Simulation summary

Pmc2₁ ScAlN₂ (010) [wurtzite (10-10)] grown on I23 Bi₁₂SiO₂₀ (100), lattice match 2 | r²SCAN+rVV10 with HSE06 band edges | valence-band offset (ScAlN₂ minus Bi₁₂SiO₂₀): 1.13 eV | conduction-band offset (ScAlN₂ minus Bi₁₂SiO₂₀): 1.97 eV
bilayer with PtS₂ on top of BiI₃ | r²SCAN+rVV10 | interlayer adhesion energy: 11.4 meV/Å^2 | separation between the two sheets: 3.54 angstrom | interfacial dipole: 0.116 eV
interface between a-Al₀.₅Ta₀.₅O₁.₇₁N₀.₁₉ and 4H-SiC | dielectric-dependent PBE0 (remark: a learned potential made the glass) | calculated insulator band gap: 5.35 eV
P63/mmc LaSeF(0001) on F-43m InP(111)A, fit 3 | r²SCAN+rVV10 | work of separation: 1.11 J/m2 | shortest nearest-neighbour distance across the interface: 2.54 angstrom | interfacial dipole: 1.20 eV
bilayer with Ca(OH)₂ on top of MoSTe | r²SCAN+rVV10 | interlayer adhesion energy: 13.8 meV/Å^2 | separation between the two sheets: 2.63 angstrom | interfacial dipole: -0.171 eV
LaTi/a-ZrO₂ | DFT-r2SCAN (remark: a learned potential made the glass; this method failed a lab check: effective work function on HfO₂) | effective work function (EWF): 3.59 eV
ordered Zr₀.₈Ti₀.₂N(001) [I4/m, No. 87] | DFT-r2SCAN | E_vac − EF: 2.22 eV
1L-SnS/ZrSiSe | r²SCAN+rVV10 with HSE06 band edges (remark: this method failed a lab check: a barrier's change between two contacts, against spectra) | ΦBn: 1.72 eV | ΦBp: 0.413 eV
InAs/In₀.₇₅Al₀.₂₅As₀.₅P₀.₅ interface, strained to In₀.₇₅Al₀.₂₅As (001) | HSE06 + SOC | conduction-band offset (In₀.₇₅Al₀.₂₅As₀.₅P₀.₅ minus InAs): 0.561 eV | valence-band offset (InAs minus In₀.₇₅Al₀.₂₅As₀.₅P₀.₅): 0.334 eV | calculated energy gap of InAs: 0.316 eV | calculated energy gap of In₀.₇₅Al₀.₂₅As₀.₅P₀.₅: 1.21 eV
I4₁/amd Mg₂NF (001) on C2/m Ga₂O₃ (100) | r²SCAN+rVV10 | work of separation: 1.83 J/m2 | shortest nearest-neighbour distance across the interface: 1.99 angstrom | interfacial dipole: -0.944 eV
Cd(0001) on V-ended V2AlC(0001) (211 MAX structure) | r²SCAN+rVV10 | work of separation: 2.58 J/m2 | interfacial work of adhesion (bounded above by 2γ of the metal): 0.919 J/m2 | equilibrium contact angle: 0 degrees | separation between the metal and substrate slabs: 2.45 angstrom
P3̄m1 SrZn₂As₂ (101̄1) on P6̄2m SrP (101̄0) | r²SCAN+rVV10 | work of separation: 1.12 J/m2 | shortest nearest-neighbour distance across the interface: 2.96 angstrom | interfacial dipole: 0.562 eV